Computed values

Task: estimate the PW6B95-D3(BJ)//ωB97X-D3(BJ) result for the reactant complex of the gas-phase abstraction Ni(tmeda)Cl2 + OH → Ni(CH3N(CH3)CH2CHN(CH3)CH3)Cl2 + H2O (doublet; tmeda: tetramethylethylenediamine) (remark: not checked against measurements; spin-contaminated).
Answer: enthalpy at 298 K relative to the separated reactants -108.2 kJ/mol

Q: What does r²SCAN+rVV10 give for H2 adsorbed on a full inhibitor layer of bis(dimethylamino)dimethylsilane (bound by SiMe2(NMe2)2 + H* → SiC4H12N* + C2H7N; 0.7 per nm²) on methylated amorphous SiO2 (a model of SiOCH), with 2.8 Si-CH3 and 1.4 OH per nm² (1.45 nm² cell) (remark: this method missed its lab check on layers' densities and losses; one patch of a glass that a learned potential made; the slab may have a lower form)?
A: The molecular adsorption energy (negative if bound) is -0.05 eV.

Task: estimate the HISS result for fluorine incorporated in place of oxygen in an amorphous In-Ga-O network (In-to-Ga ratio of 1 to 2) (on a threefold O site with Ga (1.84, 1.88 Å) and In (2.17 Å) neighbors in the defect-free host, Fermi energy at the conduction band edge, with respect to ½F2 and ½O2) (remark: a learned potential made the glass; not checked against measurements; one site in one model).
Answer: formation energy (charge +1) 0.09 eV

Task: estimate the PBEsol on r²SCAN+rVV10 geometries result for a free-standing (001) film of 6 cation layers cut from antipolar orthorhombic (Pbca) Hf0.5Zr0.5O2 (indexed on a 10.0 × 5.2 × 5.1 Å cell, Hf and Zr in alternate planes, at +1.5% biaxial strain, bare) (remark: not checked against measurements).
Answer: surface energy (mean of both faces, relative to the equally strained crystal) 1.7 J/m2, energy relative to the bulk monoclinic (P21/c) phase without strain 540.8 meV per cation, energy of the equally strained crystal that it was cut from relative to the bulk monoclinic (P21/c) phase without strain 65.9 meV per cation and magnitude of the difference between its faces' vacuum levels 0.01 eV